Sc₂PtGa₈ [P4/mmm] / DFT (r2SCAN) / per-atom electron population of the occupied Sc(3d) states 2.1 / normalized first moment of the occupied Sc 3d projected density of states about E_F -2.45 eV / per-atom electron population of the occupied Pt(5d) states 8.9 / normalized first moment of the occupied Pt 5d projected density of states about E_F -4.80 eV / per-atom electron population of the occupied Ga(4s) states 1.1 / normalized first moment of the occupied Ga 4s projected density of states about E_F -6.74 eV
Y2Pt4Al3 [Cmce] / DFT (r2SCAN) / spectral width of the indefinite-permittivity range 0.00 eV / absorptive part ε_2 of the interband dielectric function averaged from 800 to 2500 nm 40
ScMgSn [Pnma] / DFT (r2SCAN) / net spin moment 0.15 Bohr magnetons per atom
K₂Tl₃Br₅ [C2/m] / r²SCAN+rVV10 / minimum thallium–bromine bond distance d_min 3.15 Å / minimum potassium–bromine bond distance d_min 3.34 Å